Relaxed structures from a DFT study of interstitial Si at the Si core of the basal 90° Shockley partial in SiC (P63mc)

They can include metastable forms and reference structures, such as a clean host or a free molecule. Learned potentials proposed many of the starting structures, and made any amorphous part.

The defect in the dipole's cell (C448Si449, charge +1, net moment 1 μB), relaxed in r2SCAN:
897
Lattice="19.5304 -20.1947 -1.4829 17.7455 20.1947 1.5496 0 0 12.3107" pbc="T T T"
C 7.013 -2.981 -0.082
Si 5.336 -2.255 -0.1
C 19.112 -17.969 -0.016
Si 20.91 -17.346 -0.023
C 20.988 -15.452 -0.002
C 15.695 -15.419 0
Si 17.47 -14.798 0.003
Si 22.781 -14.831 0.003
C 17.501 -12.906 0.02
C 22.815 -12.926 0.028
Si 15.74 -12.271 0.022
Si 21.043 -12.29 0.026
Si 26.39 -12.324 0.049
C 10.428 -10.412 0.025
C 15.735 -10.394 0.037
C 21.049 -10.395 0.044
Si 13.962 -9.775 0.036
Si 19.27 -9.762 0.044
C 8.646 -7.951 0.004
Si 10.418 -7.355 0.038
C 31.823 -5.326 0.046
Si 6.935 -4.853 -0.032
C 33.776 -2.817 0.024
Si 32.029 -2.153 0.029
C 26.398 -10.407 0.056
Si 24.618 -9.758 0.051
C 13.937 -7.898 0.053
C 19.243 -7.866 0.061
C 29.982 -7.853 0.07
C 24.612 -7.839 0.063
Si 15.691 -7.258 0.061
Si 21.012 -7.238 0.065
Si 26.399 -7.194 0.066
C 10.409 -5.508 0.062
C 15.637 -5.375 0.083
C 20.953 -5.346 0.082
C 26.383 -5.267 0.081
Si 12.135 -4.818 0.084
Si 17.382 -4.729 0.086
Si 22.718 -4.705 0.087
Si 28.189 -4.594 0.053
C 12.08 -2.934 0.13
C 17.265 -2.837 0.105
C 22.576 -2.806 0.12
C 28.187 -2.611 0.089
Si 15.471 -2.219 0.118
Si 20.763 -2.192 0.108
Si 26.211 -2.09 0.139
C 15.247 -0.334 0.143
C 20.573 -0.305 0.104
Si 18.76 0.323 0.107
Si 10.317 -2.408 0.156
Si 13.421 0.278 0.193
Si 24.037 0.367 0.159
C 25.821 -0.234 0.314
C 9.895 -0.575 0.453
C 8.309 -0.56 1.103
Si 7.89 -2.392 1.443
C 2.937 -0.319 1.423
C 29.641 -0.195 1.398
Si 4.764 0.291 1.372
C 4.943 2.181 1.436
Si 6.781 2.764 1.442
Si 18.254 -17.331 1.523
C 23.661 -15.474 1.537
C 18.333 -15.44 1.539
Si 14.84 -14.768 1.541
Si 20.116 -14.813 1.54
Si 7.766 -7.349 1.537
C 7.779 -5.495 1.522
C 4.442 -2.877 1.452
Si 2.721 -2.215 1.458
C 34.889 -0.289 1.537
Si 36.695 0.335 1.528
Si 31.429 0.392 1.481
C 31.599 2.281 1.527
Si 33.374 2.889 1.534
Si 28.17 3.047 1.537
C 6.823 4.672 1.498
C 15.802 12.308 1.536
C 21.1 12.282 1.535
Si 17.587 12.93 1.532
Si 22.871 12.887 1.535
Si 12.248 12.963 1.54
C 17.648 14.823 1.514
C 22.909 14.763 1.513
Si 14.113 15.479 1.519
Si 19.44 15.451 1.506
C 19.562 17.348 1.478
Si 17.822 17.995 1.485
C 25.489 -12.951 1.581
C 14.859 -12.889 1.558
C 20.152 -12.915 1.561
Si 13.094 -12.264 1.558
Si 18.386 -12.282 1.562
Si 23.713 -12.3 1.571
C 13.087 -10.401 1.572
C 18.387 -10.394 1.579
C 23.723 -10.394 1.586
Si 11.312 -9.802 1.567
Si 16.612 -9.762 1.579
Si 21.94 -9.76 1.585
Si 27.292 -9.758 1.597
C 11.299 -7.943 1.577
C 16.583 -7.874 1.597
C 21.922 -7.855 1.6
C 27.297 -7.828 1.604
Si 13.05 -7.296 1.593
Si 18.345 -7.244 1.602
Si 23.7 -7.22 1.604
Si 29.084 -7.186 1.598
C 13.014 -5.424 1.619
C 18.284 -5.357 1.621
C 23.655 -5.318 1.619
C 29.098 -5.249 1.592
Si 9.54 -4.917 1.602
Si 14.745 -4.752 1.626
Si 20.039 -4.718 1.624
Si 25.436 -4.665 1.625
Si 30.932 -4.667 1.579
C 19.91 -2.824 1.642
C 31.01 -2.76 1.558
Si 18.106 -2.203 1.644
Si 23.46 -2.171 1.648
Si 34.692 -2.185 1.554
Si 29.212 -2.06 1.566
C 17.907 -0.317 1.649
C 10.51 2.083 1.648
C 15.934 2.201 1.641
C 21.244 2.229 1.624
C 26.433 2.399 1.606
Si 12.302 2.767 1.645
Si 17.695 2.838 1.626
Si 22.978 2.881 1.613
C 12.238 4.669 1.602
C 17.614 4.726 1.6
C 22.92 4.762 1.592
C 28.18 4.885 1.551
Si 8.629 5.281 1.563
Si 14.021 5.329 1.599
Si 19.376 5.366 1.592
Si 24.661 5.436 1.577
Si 29.953 5.464 1.551
C 8.637 7.213 1.558
C 13.994 7.236 1.577
C 19.34 7.257 1.574
C 24.644 7.301 1.57
C 29.955 7.328 1.567
Si 12.207 7.857 1.57
Si 17.558 7.879 1.573
Si 22.868 7.897 1.57
Si 28.181 7.928 1.566
C 12.211 9.769 1.554
C 17.552 9.77 1.556
C 22.857 9.766 1.558
Si 10.434 10.419 1.553
Si 15.778 10.406 1.553
Si 21.089 10.397 1.553
Si 26.396 10.383 1.563
C 9.556 -3.088 1.666
C 14.644 -2.859 1.656
C 25.331 -2.767 1.658
Si 12.861 -2.26 1.678
C 23.186 -0.288 1.671
Si 16.096 0.309 1.67
Si 21.389 0.338 1.65
C 12.573 -0.378 1.76
Si 26.618 0.554 1.829
Si 10.702 0.184 1.891
Si 7.494 0.205 2.751
Si 28.801 0.576 2.842
C 5.623 -0.362 2.881
Si 6.935 -4.853 3.046
C 7.013 -2.981 2.995
Si 5.337 -2.255 2.978
Si 2.083 0.321 2.972
C 7.688 2.102 2.971
C 2.248 2.212 2.993
Si 4.062 2.824 2.984
Si 5.933 5.328 3.038
C 20.292 14.806 3.049
Si 22.073 15.421 3.044
C 16.911 17.363 3.033
C 19.11 -17.968 3.058
Si 20.909 -17.346 3.053
C 20.988 -15.452 3.075
C 15.693 -15.418 3.077
Si 17.47 -14.798 3.08
Si 22.781 -14.83 3.079
C 17.501 -12.906 3.098
C 22.816 -12.924 3.104
Si 15.741 -12.269 3.099
Si 21.043 -12.289 3.103
Si 26.39 -12.321 3.126
C 10.428 -10.412 3.103
C 15.735 -10.392 3.114
C 21.05 -10.393 3.12
C 26.398 -10.402 3.132
Si 13.962 -9.774 3.114
Si 19.27 -9.761 3.121
Si 24.618 -9.755 3.128
C 8.646 -7.951 3.083
C 13.937 -7.898 3.13
C 19.244 -7.865 3.137
C 24.612 -7.836 3.141
C 29.976 -7.833 3.137
Si 10.418 -7.355 3.116
Si 15.691 -7.257 3.138
Si 21.015 -7.236 3.141
Si 26.398 -7.19 3.144
C 10.409 -5.508 3.14
C 31.815 -5.315 3.121
Si 28.178 -4.591 3.124
C 33.739 -2.806 3.092
C 28.155 -2.61 3.097
Si 31.967 -2.149 3.087
C 32.202 -0.255 3.053
Si 34.031 0.356 3.067
C 34.21 2.243 3.073
C 29.014 2.411 3.053
Si 9.546 2.689 3.14
Si 25.563 2.984 3.121
Si 30.777 2.958 3.062
C 9.529 4.622 3.119
C 14.935 4.708 3.143
C 20.272 4.738 3.135
C 25.546 4.836 3.122
C 30.815 4.826 3.086
Si 11.321 5.292 3.132
Si 16.708 5.353 3.136
Si 22.024 5.387 3.126
Si 27.301 5.48 3.094
C 11.312 7.215 3.111
C 16.673 7.251 3.116
C 21.995 7.269 3.111
C 27.294 7.334 3.104
Si 9.531 7.856 3.098
Si 14.886 7.87 3.113
Si 20.218 7.885 3.111
Si 25.519 7.921 3.106
C 9.537 9.777 3.089
C 14.885 9.77 3.095
C 20.208 9.767 3.095
C 25.51 9.776 3.102
Si 13.108 10.411 3.092
Si 18.439 10.403 3.092
Si 23.736 10.388 3.095
C 13.132 12.324 3.08
C 18.459 12.298 3.073
C 23.738 12.259 3.079
Si 14.925 12.941 3.075
Si 20.236 12.918 3.07
C 14.983 14.839 3.06
Si 16.787 15.464 3.051
C 15.637 -5.375 3.161
C 20.957 -5.342 3.158
C 26.379 -5.267 3.156
Si 12.135 -4.818 3.161
Si 17.382 -4.728 3.163
Si 22.724 -4.703 3.162
C 12.08 -2.934 3.208
C 17.263 -2.835 3.183
C 22.597 -2.807 3.18
Si 10.318 -2.408 3.234
Si 15.47 -2.219 3.196
Si 20.767 -2.191 3.178
Si 26.205 -2.114 3.186
C 15.249 -0.334 3.221
C 20.542 -0.306 3.181
Si 18.745 0.323 3.186
Si 23.977 0.372 3.213
C 13.243 2.169 3.196
C 18.597 2.215 3.168
C 23.862 2.263 3.161
Si 15.016 2.817 3.176
Si 20.344 2.855 3.157
C 25.79 -0.247 3.265
Si 13.422 0.278 3.271
C 9.895 -0.575 3.53
C 8.309 -0.56 4.181
Si 4.765 0.291 4.449
C 4.442 -2.877 4.53
Si 7.89 -2.392 4.521
Si 2.721 -2.215 4.536
C 2.938 -0.32 4.5
C 29.435 -0.151 4.505
C 4.943 2.181 4.513
Si 6.781 2.764 4.519
C 18.018 19.891 4.543
Si 18.256 -17.329 4.599
C 23.66 -15.474 4.614
C 18.334 -15.438 4.616
Si 14.848 -14.758 4.62
Si 20.117 -14.812 4.617
C 14.863 -12.882 4.635
C 20.153 -12.914 4.638
Si 13.096 -12.263 4.636
Si 18.386 -12.28 4.639
Si 23.713 -12.3 4.648
C 13.088 -10.401 4.649
Si 11.313 -9.802 4.645
Si 7.766 -7.349 4.616
C 7.779 -5.495 4.6
C 30.981 -2.735 4.628
Si 34.689 -2.184 4.617
Si 29.161 -2.051 4.594
C 34.886 -0.288 4.596
Si 36.693 0.335 4.596
Si 31.366 0.419 4.569
C 31.586 2.293 4.603
Si 33.371 2.89 4.61
Si 28.196 3.034 4.608
C 6.822 4.672 4.575
C 28.178 4.873 4.625
Si 8.628 5.281 4.64
Si 29.955 5.463 4.629
C 8.636 7.212 4.635
C 24.641 7.309 4.646
C 29.954 7.327 4.644
Si 12.205 7.859 4.648
Si 22.866 7.9 4.648
Si 28.181 7.93 4.644
C 12.208 9.773 4.632
C 17.552 9.77 4.634
C 22.856 9.768 4.636
Si 10.431 10.429 4.626
Si 15.779 10.405 4.631
Si 21.088 10.398 4.631
Si 26.396 10.383 4.642
C 15.804 12.307 4.614
C 21.1 12.283 4.613
Si 17.588 12.93 4.61
Si 22.871 12.887 4.613
Si 12.245 12.97 4.616
C 17.651 14.823 4.591
C 22.909 14.763 4.591
Si 14.104 15.485 4.594
Si 19.441 15.451 4.584
C 19.566 17.348 4.555
Si 17.827 17.995 4.561
C 25.489 -12.95 4.657
C 18.387 -10.393 4.656
C 23.723 -10.393 4.663
Si 16.612 -9.762 4.657
Si 21.94 -9.759 4.662
Si 27.291 -9.756 4.675
C 11.299 -7.943 4.655
C 16.583 -7.874 4.674
C 21.922 -7.855 4.678
C 27.295 -7.823 4.682
Si 13.05 -7.295 4.671
Si 18.345 -7.244 4.679
Si 23.7 -7.219 4.682
Si 29.082 -7.183 4.673
C 13.014 -5.423 4.696
C 18.285 -5.356 4.698
C 23.654 -5.317 4.698
C 29.092 -5.241 4.664
Si 9.54 -4.917 4.68
Si 14.745 -4.751 4.704
Si 20.041 -4.717 4.7
Si 25.433 -4.664 4.699
Si 30.921 -4.655 4.653
C 9.557 -3.088 4.744
C 14.644 -2.859 4.734
C 19.914 -2.822 4.715
C 25.326 -2.767 4.72
Si 18.108 -2.202 4.721
Si 23.451 -2.166 4.718
C 17.907 -0.316 4.733
C 23.148 -0.283 4.731
Si 21.367 0.338 4.719
C 10.51 2.083 4.726
C 15.934 2.201 4.72
C 21.236 2.231 4.699
C 26.446 2.37 4.667
Si 12.302 2.767 4.723
Si 17.694 2.838 4.705
Si 22.968 2.889 4.69
C 12.238 4.669 4.68
C 17.613 4.726 4.679
C 22.917 4.767 4.667
Si 14.02 5.329 4.677
Si 19.376 5.367 4.672
Si 24.654 5.448 4.651
C 13.993 7.237 4.654
C 19.34 7.258 4.653
Si 17.558 7.879 4.651
Si 12.862 -2.26 4.756
C 12.574 -0.378 4.838
Si 16.096 0.309 4.751
Si 26.388 0.552 4.767
Si 10.703 0.184 4.969
Si 7.494 0.205 5.828
C 5.623 -0.362 5.959
Si 2.081 0.32 6.047
C 7.688 2.102 6.048
C 19.112 -17.968 6.135
Si 20.91 -17.345 6.13
Si 6.935 -4.853 6.124
C 7.013 -2.981 6.073
C 28.168 -2.591 6.13
Si 5.337 -2.255 6.056
Si 32.007 -2.146 6.138
C 32.227 -0.248 6.097
Si 34.043 0.359 6.123
Si 28.869 0.643 6.12
C 2.247 2.212 6.069
C 34.213 2.247 6.147
C 29.049 2.468 6.14
Si 4.061 2.824 6.06
Si 30.803 2.986 6.15
Si 5.933 5.328 6.115
Si 14.925 12.942 6.149
Si 20.236 12.918 6.148
C 14.982 14.84 6.132
C 20.293 14.806 6.127
Si 22.073 15.421 6.122
Si 16.786 15.465 6.126
C 16.909 17.364 6.101
C 20.989 -15.452 6.152
C 15.701 -15.411 6.157
Si 17.475 -14.793 6.159
Si 22.781 -14.83 6.156
C 17.504 -12.903 6.176
C 22.815 -12.926 6.18
Si 15.741 -12.269 6.178
Si 21.043 -12.289 6.18
Si 26.389 -12.323 6.203
C 10.428 -10.413 6.181
C 15.736 -10.392 6.193
C 21.05 -10.393 6.197
C 26.397 -10.405 6.208
Si 13.963 -9.774 6.192
Si 19.27 -9.761 6.198
Si 24.618 -9.756 6.206
C 8.646 -7.951 6.16
C 13.938 -7.898 6.208
C 19.244 -7.865 6.215
C 29.981 -7.85 6.201
C 24.612 -7.835 6.219
Si 10.418 -7.355 6.194
Si 15.692 -7.257 6.216
Si 21.014 -7.236 6.219
Si 26.397 -7.186 6.225
C 10.409 -5.508 6.218
C 15.638 -5.375 6.238
C 20.956 -5.343 6.236
C 31.817 -5.318 6.187
C 26.377 -5.25 6.239
Si 12.135 -4.818 6.239
Si 17.383 -4.728 6.241
Si 22.721 -4.7 6.24
Si 28.183 -4.587 6.205
C 33.761 -2.808 6.152
C 25.678 -0.264 6.215
C 18.599 2.216 6.248
C 23.859 2.271 6.226
Si 9.545 2.689 6.218
Si 20.347 2.854 6.238
Si 25.555 3.01 6.199
C 9.529 4.622 6.197
C 14.935 4.708 6.221
C 20.274 4.738 6.215
C 25.544 4.85 6.181
C 30.828 4.845 6.167
Si 11.321 5.292 6.21
Si 16.708 5.353 6.215
Si 22.026 5.387 6.206
Si 27.307 5.476 6.174
C 11.312 7.216 6.189
C 16.672 7.251 6.193
C 21.996 7.269 6.19
C 27.298 7.33 6.182
Si 9.531 7.857 6.173
Si 14.886 7.87 6.19
Si 20.219 7.885 6.189
Si 25.52 7.915 6.186
C 9.536 9.778 6.162
C 14.885 9.77 6.172
C 20.208 9.767 6.173
C 25.511 9.773 6.181
Si 13.108 10.411 6.167
Si 18.439 10.403 6.17
Si 23.737 10.387 6.173
C 13.132 12.324 6.153
C 18.46 12.298 6.152
C 23.739 12.258 6.157
C 12.08 -2.934 6.286
C 17.267 -2.835 6.261
C 22.583 -2.802 6.251
Si 10.318 -2.408 6.311
Si 15.472 -2.219 6.274
Si 20.763 -2.189 6.253
Si 26.186 -2.102 6.255
C 15.248 -0.334 6.301
C 20.559 -0.302 6.273
Si 13.422 0.278 6.35
Si 18.753 0.324 6.271
Si 23.941 0.377 6.27
C 13.243 2.169 6.274
Si 15.016 2.817 6.255
C 9.895 -0.575 6.608
C 8.309 -0.56 7.259
Si 26.812 0.65 7.272
Si 29.364 -1.964 7.514
Si 4.763 0.291 7.526
C 4.441 -2.877 7.607
Si 7.89 -2.392 7.599
Si 2.719 -2.215 7.613
C 2.936 -0.319 7.577
C 29.705 -0.112 7.596
C 4.942 2.181 7.59
Si 6.781 2.764 7.597
C 19.562 17.348 7.632
Si 17.821 17.996 7.636
C 18.014 19.892 7.615
Si 18.262 -17.328 7.679
C 23.66 -15.474 7.691
C 18.337 -15.437 7.694
Si 14.842 -14.769 7.699
Si 20.119 -14.811 7.696
C 25.489 -12.951 7.735
C 14.859 -12.889 7.714
C 20.154 -12.913 7.716
Si 13.095 -12.263 7.715
Si 18.387 -12.28 7.718
Si 23.713 -12.303 7.724
C 13.088 -10.401 7.727
C 18.388 -10.393 7.734
C 23.721 -10.399 7.738
Si 11.313 -9.802 7.723
Si 16.613 -9.762 7.735
Si 21.939 -9.761 7.739
C 11.3 -7.943 7.733
Si 7.766 -7.35 7.693
Si 13.05 -7.296 7.749
Si 29.091 -7.215 7.735
C 7.779 -5.495 7.677
C 29.111 -5.301 7.716
Si 30.934 -4.669 7.725
C 31.073 -2.759 7.674
Si 34.685 -2.183 7.695
C 34.886 -0.287 7.666
Si 36.694 0.336 7.671
Si 31.475 0.429 7.653
C 31.614 2.307 7.686
C 26.456 2.409 7.686
Si 33.386 2.901 7.693
Si 28.199 3.05 7.701
C 6.822 4.672 7.652
C 22.923 4.764 7.746
C 28.19 4.886 7.713
Si 8.628 5.282 7.718
Si 24.667 5.428 7.739
Si 29.961 5.468 7.711
C 8.637 7.213 7.712
C 13.994 7.236 7.732
C 19.34 7.257 7.731
C 24.647 7.296 7.727
C 29.958 7.331 7.723
Si 12.206 7.857 7.725
Si 17.558 7.879 7.729
Si 22.87 7.894 7.727
Si 28.182 7.928 7.724
C 12.211 9.77 7.708
C 17.552 9.77 7.712
C 22.858 9.764 7.714
Si 10.434 10.421 7.697
Si 15.778 10.406 7.708
Si 21.089 10.396 7.709
Si 26.397 10.382 7.72
C 15.802 12.309 7.691
C 21.101 12.282 7.691
Si 17.587 12.931 7.687
Si 22.872 12.887 7.691
Si 12.246 12.967 7.686
C 17.648 14.824 7.668
C 22.91 14.762 7.669
Si 14.107 15.485 7.665
Si 19.44 15.451 7.661
Si 27.29 -9.764 7.75
C 16.583 -7.874 7.752
C 21.919 -7.856 7.755
C 27.293 -7.836 7.757
Si 18.345 -7.244 7.757
Si 23.696 -7.222 7.761
C 13.014 -5.424 7.774
C 18.285 -5.356 7.776
C 23.649 -5.317 7.776
Si 9.54 -4.917 7.758
Si 14.746 -4.752 7.782
Si 20.041 -4.717 7.779
Si 25.425 -4.658 7.789
C 9.556 -3.088 7.822
C 14.645 -2.86 7.811
C 19.918 -2.823 7.796
C 25.268 -2.731 7.793
Si 12.862 -2.26 7.834
Si 18.111 -2.203 7.8
Si 23.428 -2.159 7.788
C 17.911 -0.317 7.813
C 23.212 -0.273 7.838
Si 16.097 0.309 7.83
Si 21.401 0.342 7.816
C 10.51 2.083 7.804
C 15.935 2.201 7.798
C 21.247 2.232 7.779
Si 12.302 2.767 7.8
Si 17.696 2.838 7.784
Si 22.98 2.887 7.771
C 12.238 4.669 7.758
C 17.614 4.726 7.758
Si 14.02 5.329 7.755
Si 19.377 5.366 7.751
C 12.573 -0.378 7.916
Si 10.702 0.184 8.047
C 27.193 -0.058 8.865
Si 7.493 0.205 8.906
C 5.622 -0.361 9.037
Si 5.335 -2.255 9.134
Si 2.08 0.321 9.125
C 7.687 2.102 9.126
C 2.247 2.212 9.147
Si 4.061 2.824 9.138
C 19.115 -17.968 9.215
Si 20.912 -17.345 9.209
C 20.99 -15.452 9.231
C 15.701 -15.413 9.234
Si 17.475 -14.794 9.236
Si 22.781 -14.83 9.235
C 8.646 -7.952 9.238
Si 6.935 -4.853 9.202
C 7.012 -2.981 9.151
C 33.757 -2.809 9.244
Si 32 -2.139 9.239
C 32.277 -0.247 9.198
Si 34.069 0.356 9.215
Si 28.928 0.489 9.188
C 34.224 2.248 9.228
C 29.012 2.369 9.233
Si 30.781 2.95 9.234
C 30.817 4.821 9.246
Si 5.933 5.327 9.193
C 9.538 9.778 9.24
C 14.884 9.771 9.25
Si 13.106 10.412 9.245
Si 18.439 10.403 9.247
C 13.128 12.327 9.23
C 18.459 12.298 9.229
C 23.739 12.258 9.234
Si 14.922 12.943 9.226
Si 20.236 12.917 9.226
C 14.979 14.842 9.209
C 20.292 14.806 9.204
Si 22.073 15.421 9.199
Si 16.784 15.465 9.203
C 16.906 17.364 9.18
C 17.504 -12.903 9.253
C 22.816 -12.925 9.259
Si 15.741 -12.271 9.255
Si 21.044 -12.289 9.258
Si 26.389 -12.324 9.281
C 10.429 -10.413 9.258
C 15.736 -10.394 9.27
C 21.05 -10.395 9.275
C 26.396 -10.408 9.287
Si 13.963 -9.774 9.27
Si 19.27 -9.761 9.277
Si 24.61 -9.768 9.283
C 13.938 -7.898 9.286
C 19.243 -7.866 9.293
C 24.595 -7.859 9.296
C 29.977 -7.844 9.29
Si 10.418 -7.355 9.271
Si 15.692 -7.257 9.294
Si 21.013 -7.237 9.297
Si 26.374 -7.225 9.301
C 10.409 -5.508 9.295
C 15.637 -5.375 9.316
C 20.955 -5.344 9.314
C 26.341 -5.323 9.316
C 31.817 -5.316 9.271
Si 12.135 -4.818 9.317
Si 28.18 -4.798 9.286
Si 17.383 -4.729 9.319
Si 22.72 -4.703 9.32
C 17.266 -2.836 9.338
C 22.596 -2.803 9.342
Si 28.128 -2.537 9.252
Si 20.77 -2.191 9.337
C 20.57 -0.306 9.35
Si 18.76 0.323 9.348
C 18.604 2.215 9.325
C 23.874 2.274 9.305
Si 9.545 2.689 9.295
Si 15.016 2.817 9.333
Si 20.353 2.853 9.316
Si 25.599 2.925 9.284
C 9.529 4.622 9.274
C 14.935 4.708 9.299
C 20.276 4.737 9.292
C 25.564 4.801 9.267
Si 11.321 5.292 9.287
Si 16.708 5.353 9.292
Si 22.03 5.383 9.285
Si 27.306 5.473 9.256
C 11.312 7.215 9.266
C 16.672 7.251 9.271
C 21.997 7.266 9.268
C 27.296 7.329 9.26
Si 9.532 7.856 9.251
Si 14.885 7.87 9.268
Si 20.219 7.884 9.267
Si 25.522 7.915 9.263
C 20.209 9.766 9.251
C 25.511 9.773 9.258
Si 23.738 10.386 9.251
C 12.08 -2.934 9.363
Si 10.317 -2.408 9.389
Si 15.472 -2.219 9.351
Si 25.956 -2.064 9.416
C 15.248 -0.334 9.378
Si 13.422 0.278 9.427
Si 24.096 0.408 9.359
C 13.244 2.169 9.351
C 25.908 -0.206 9.628
C 9.895 -0.575 9.686
C 8.309 -0.56 10.336
Si 4.763 0.291 10.604
C 4.44 -2.877 10.685
Si 7.89 -2.392 10.676
Si 2.719 -2.215 10.691
C 2.934 -0.319 10.655
C 29.748 -0.142 10.722
Si 31.5 0.417 10.75
C 4.942 2.181 10.669
Si 6.781 2.764 10.675
C 6.822 4.672 10.73
C 17.648 14.824 10.745
C 22.909 14.762 10.746
Si 14.108 15.486 10.747
Si 19.439 15.451 10.738
C 19.561 17.348 10.709
Si 17.821 17.995 10.714
C 18.013 19.892 10.692
Si 18.261 -17.328 10.758
C 23.661 -15.474 10.77
C 18.336 -15.438 10.772
Si 14.843 -14.767 10.775
Si 20.118 -14.812 10.774
C 25.489 -12.952 10.814
C 14.86 -12.888 10.791
C 20.153 -12.914 10.794
Si 13.095 -12.265 10.791
Si 18.386 -12.281 10.796
Si 23.713 -12.303 10.805
C 13.088 -10.402 10.804
C 18.387 -10.394 10.812
C 23.721 -10.4 10.821
Si 11.313 -9.803 10.8
Si 16.612 -9.763 10.813
Si 21.937 -9.763 10.819
Si 27.29 -9.765 10.831
C 11.299 -7.943 10.81
C 16.583 -7.875 10.83
C 21.916 -7.86 10.835
C 27.295 -7.839 10.837
Si 7.766 -7.349 10.77
Si 13.05 -7.296 10.826
Si 18.345 -7.245 10.835
Si 23.693 -7.229 10.838
Si 29.092 -7.217 10.845
C 7.778 -5.495 10.755
Si 9.54 -4.917 10.835
Si 30.939 -4.674 10.817
C 31.085 -2.767 10.822
Si 34.692 -2.185 10.78
C 34.902 -0.289 10.758
Si 36.701 0.335 10.755
C 31.617 2.299 10.768
Si 22.99 2.879 10.849
Si 33.387 2.899 10.77
Si 28.178 3.025 10.781
C 12.237 4.669 10.835
C 17.614 4.726 10.834
C 22.926 4.759 10.824
C 28.185 4.871 10.785
Si 8.628 5.281 10.795
Si 14.02 5.329 10.832
Si 19.377 5.366 10.827
Si 24.671 5.421 10.806
Si 29.954 5.46 10.787
C 8.637 7.213 10.79
C 13.994 7.236 10.81
C 19.34 7.257 10.808
C 24.647 7.292 10.799
C 29.956 7.325 10.8
Si 12.206 7.858 10.803
Si 17.558 7.879 10.807
Si 22.871 7.892 10.803
Si 28.182 7.928 10.8
C 12.21 9.771 10.786
C 17.552 9.77 10.789
C 22.858 9.763 10.792
Si 10.433 10.422 10.78
Si 15.777 10.406 10.785
Si 21.09 10.396 10.787
Si 26.397 10.382 10.797
C 15.801 12.309 10.768
C 21.101 12.282 10.768
Si 17.587 12.93 10.764
Si 22.872 12.887 10.768
Si 12.244 12.968 10.768
C 13.014 -5.424 10.852
C 18.285 -5.357 10.854
C 23.643 -5.33 10.855
C 29.114 -5.303 10.85
Si 14.746 -4.752 10.859
Si 20.04 -4.719 10.857
Si 25.42 -4.682 10.87
C 9.556 -3.088 10.899
C 14.644 -2.86 10.888
C 19.917 -2.824 10.874
Si 12.862 -2.26 10.911
Si 18.11 -2.204 10.877
Si 23.429 -2.168 10.906
C 17.911 -0.318 10.887
C 23.254 -0.278 10.893
Si 16.098 0.309 10.906
Si 21.428 0.339 10.879
C 10.509 2.083 10.881
C 15.936 2.201 10.875
C 21.255 2.228 10.855
C 26.448 2.371 10.854
Si 12.302 2.767 10.878
Si 17.697 2.838 10.86
C 25.248 -2.788 10.959
Si 29.373 -1.982 10.967
C 12.572 -0.378 10.993
Si 10.702 0.184 11.124
Si 26.638 0.537 11.192
Si 7.493 0.205 11.983
C 5.622 -0.362 12.114
Si 2.081 0.32 12.206
Si 28.866 0.578 12.15
C 7.687 2.102 12.204
C 2.247 2.212 12.226
Si 4.062 2.824 12.217
C 32.29 -0.261 12.288
Si 34.072 0.354 12.301
C 34.223 2.245 12.307
C 29.022 2.421 12.312
Si 30.785 2.961 12.308
C 30.82 4.829 12.322
Si 5.933 5.327 12.271
Si 27.303 5.475 12.327
C 11.313 7.215 12.344
C 16.672 7.251 12.348
C 21.997 7.267 12.345
C 27.296 7.331 12.336
Si 9.532 7.856 12.33
Si 14.885 7.87 12.345
Si 20.22 7.884 12.344
Si 25.52 7.913 12.338
C 9.539 9.777 12.321
C 14.884 9.77 12.328
C 20.208 9.766 12.328
C 25.51 9.772 12.335
Si 13.107 10.411 12.323
Si 18.439 10.403 12.325
Si 23.737 10.386 12.328
C 13.129 12.325 12.309
C 18.459 12.298 12.306
C 23.739 12.258 12.312
Si 14.923 12.942 12.305
Si 20.235 12.917 12.303
C 14.981 14.84 12.289
C 20.291 14.806 12.282
Si 22.072 15.421 12.277
Si 16.786 15.464 12.282
C 16.91 17.362 12.26
C 13.243 2.169 12.428
C 18.604 2.215 12.4
C 23.868 2.259 12.396
Si 9.545 2.689 12.373
Si 15.015 2.817 12.409
Si 20.354 2.852 12.39
Si 25.569 2.976 12.376
C 9.529 4.622 12.352
C 14.935 4.708 12.376
C 20.277 4.736 12.368
C 25.549 4.832 12.352
Si 11.321 5.292 12.365
Si 16.708 5.353 12.369
Si 22.03 5.383 12.36
C 18.014 19.892 13.777
